DFT results

formula & space group & system & theory & remark & Q (V_W mechanism, equilibrium, W-rich, from the most stable site) [eV] & equilibrium E$_{a}$ for W-vacancy-assisted diffusion from the ground-state site, C-rich [eV] \\
\hline
W2C & P-31m & dissolved V, rich limits set by the pure elements or spontaneous vacancies, ignoring other compounds & PBEsol on r2SCAN geometries & the same calculation in r2SCAN missed its lab check & 4.50 & 4.39 \\